When apatite-type V3Pb5O12Cl is calculated with r2SCAN meta-GGA, the shear modulus μ is 23.6 GPa, the E-modulus is 60.9 GPa, the Poisson's ratio ν is 0.29, the volumetric mass density is 6.86 g/cc, the bulk modulus is 46.7 GPa and the elastic anisotropy index Aᵁ is 0.23. Measurements on it find a density of 6.953 g/cm³ (vanadinite, calculated from X-ray cell).
We ran r2SCAN meta-GGA on VNiAg2S4 [P-42m] and found that its shear modulus μ is 12.8 GPa, its E-modulus is 33.8 GPa, its Poisson's ratio ν is 0.32, its volumetric mass density is 3.97 g/cc, its bulk modulus is 31.3 GPa and its elastic anisotropy index Aᵁ is 2.0.